First-principles data

r2SCAN gives aluminum antimonide (110) covered by niobium disilicide an interfacial energy of 1.60 J m-2.
r2SCAN predicts that germanium(110) covered by platinum ditelluride has an interfacial energy of 0.57 J m-2.
r2SCAN gives AlGaAs2(110) covered by bismuth an interfacial energy of 0.63 J m-2.
r2SCAN gives AlGaN2(0001) covered by MgRh an interfacial energy of 1.68 J m-2.
r2SCAN predicts that K on BeTe(001) has an interfacial energy of -1.79 J m-2.
r2SCAN gives zinc oxide (000-1) covered by rhenium an interfacial energy of 0.39 J m-2.
r2SCAN gives diamond(111) covered by indium triphosphide an interfacial energy of 3.08 J m-2.
r2SCAN gives Ta2Si on Si(001), with segregated Hf an interfacial energy of 1.16 J m-2.
r2SCAN gives silicon(110) covered by rhodium silicide, with segregated Al an interfacial energy of 0.95 J m-2.
r2SCAN gives Y5Ge3 on AlGaN2(0001) an interfacial energy of 0.96 J m-2.
r2SCAN gives CuS on ZnO(0001) an interfacial energy of 1.65 J m-2.
r2SCAN predicts that HfGe on ZnTe(110) has an interfacial energy of 1.09 J m-2.